Calculated properties

MACE-MPA-0 (machine-learned potential) predicts that orthorhombic O4 Ta1 V1 (Cmmm) has an atomic volume of 11.6 Å^3/atom.

PBEsol0 gives trigonal carbon dioxide (P3_121) (at 5 GPa) a calculated bandgap of 9.07 eV.

rev-vdW-DF2 predicts that trigonal Bi2 Cd2 Se5 (P-3m1) has an atomic volume of 26.4 Å^3/atom.

DFT (LDA) gives rhombohedral Ag1 Sb1 Se1 Te1 (R3m) an average electron speed at the Fermi level of 5.283 10⁵ m/s.